Computed values

r²SCAN, from the optical spectrum run on CuAgKO₄ in C2/m, wavelength: 633, thickness: 10 finished: plasma frequency ωp of the free electrons = 1.65 eV
r²SCAN, from the optical spectrum run on Re₇B₃ in P6₃mc, wavelength: 633, thickness: 10 finished: plasma frequency ωp of the free electrons = 3.16 eV